Calculated properties

## La2CoTiO6 (P4/mmm)
TPSS results
magnetic moment: 0.08 μB/atom

## 1T-chromium diselenide, biaxially strained by +0.75% in the (0001) plane
rev-vdW-DF2 results
magnetic moment: 0.74 μB/atom

## rhombohedral Fe2Pt2SnSb (R3m)
GGA-PBEsol results
magnetic moment: 1.12 μB/atom

## Rb2MnF6 (Fm-3m), -0.8% biaxial strain in the (111) plane
AM05 results
magnetic moment: 0.33 μB/atom

## CrP2 (P6/mmm)
GGA-PBEsol results
remark: not the ground state
magnetic moment: 0.68 μB/atom

## orthorhombic LiGdGeO4 (Pnma)
PBE+U results
magnetic moment: 1.00 μB/atom

## alpha-manganese sulfate, [010] axis strained uniaxially by +2.4%
GGA-PBE results
magnetic moment: 0.83 μB/atom

## trigonal GeVCSn (P3m1), cell parameters taken from GeTaCSn
GGA-PBE results
magnetic moment: 0.39 μB/atom

## monoclinic Ni3CdGe4S8 (Pm)
r²SCAN results
remark: doubtful
magnetic moment: 0.11 μB/atom

## CoSb (P63/mmc), on the lattice of CoAs
GGA-PBEsol results
magnetic moment: 0.00 μB/atom

## stannite-type Cu2FeGeSe4
LDA results
magnetic moment: 0.00 μB/atom

## Ca2LaFeO6 (R-3), on the lattice of Sr2LaFeO6
PW91+U results
magnetic moment: 0.30 μB/atom

## cubic cesium manganese fluoride
PBE+U results
remark: not the ground state
magnetic moment: 1.00 μB/atom

## rutile CrO2 (P42/mnm)
HSE06 results
remark: not the ground state
magnetic moment: 0.00 μB/atom
experiment: saturation moment per atom = 0.667 μB (0 K)

## rhombohedral La2FeAlO6 (R-3)
GGA-PBEsol results
remark: doubtful: the run may have ended in a false, metastable or unconverged electronic or spin state
magnetic moment: 0.22 μB/atom

## fluorite-type terbium dihydride, biaxially strained by -1.5% in the (111) plane
GGA-PBEsol results
remark: not the ground state
magnetic moment: 1.97 μB/atom